Calculated properties

## α-cristobalite SiO₂(101) terminated by 4.9 non-geminal single silanol groups per nm², reaction O-GeH3* + O3 → O-GeH2(OOOH)* (oxidant's insertion; following O-H* + Ge2H6 → O-GeH3* + GeH4; the grafted Ge is bonded to one O of the surface; GeH3 = germyl), 1.63 nm² supercell
r2SCAN+rVV10 results
remark: not checked against measurements
adsorption energy prior to reaction, negative for binding: -0.36 eV
energy of reaction, from isolated reactants to product: -3.10 eV
reaction energy for the lowest-energy site found, from separated reactants to product: -3.35 eV

## 2×2 adatom structure of clean Si(111), reaction Si(SiH3)4(g) → Si(SiH3)3* + SiH3* (dissociative adsorption; Si(SiH3)3 goes to the Si adatom and SiH3 to the Si rest atom) at an adatom and the nearest rest atom (bare Si and bare Si), 1.54 nm² supercell
RPBE//r2SCAN+rVV10 results
remark: not checked against measurements
adsorption energy prior to reaction, negative for binding: 0.35 eV
energy of reaction, from isolated reactants to product: -1.35 eV

## (2×1)-reconstructed Ge(100) carrying one H on every dimer atom, etch step (*Ge)2(*GeH)GeI + I(g) → (*Ge)(*GeH)GeI2 + *Ge• (I• breaking the Ge-Ge back bond), 1.28 nm² supercell
HSE06-D3(BJ)//r2SCAN+rVV10 results
remark: not checked against measurements; without the halogen atom's spin-orbit coupling
pre-reaction adsorption energy, negative for a bound state: -0.68 eV